DFT results

Calculations on tris(acetylacetonato)rhodium adsorbed on a full inhibitor layer of (dimethylamino)trimethylsilane (bound by SiMe3(NMe2) → SiC5H14N* + ½ H2; 1.9 per nm²), less one molecule per cell, on bare Ru(0001) (1.57 nm² cell) with r²SCAN+rVV10 yield a shortest distance from the molecule's O to the surface's Ru of 2.11 Å, a shortest distance from the molecule's C to the surface's Ru of 2.14 Å, a height of the precursor's Rh above the undisturbed layer's top heavy atom of -1.3 Å and a net Bader charge of the adsorbed molecule of -1.12 e.